fourfold Cl beside Ti and Si in Y2O3 at Δμ(O) = −4 eV was studied in hybrid DFT (HSE06), where its vertical trap depth of the first electron equals 3.57 eV and its E_b equals 0.489 eV.
Within VASP (PBEsol, Makov-Payne), fourfold-coordinated vacancy adjacent to Sn in ZrO2 at Δμ(O) = −3.9 eV is found to have a vertical trap depth of the first electron of 2.89 eV and an effective correlation energy U of -0.616 eV.